According to r2SCAN+D3(BJ), chalcopyrite CuAlSe₂ (remark: doubtful: it includes the strain energy of another functional's geometry) has a formation energy of -0.73 eV/atom.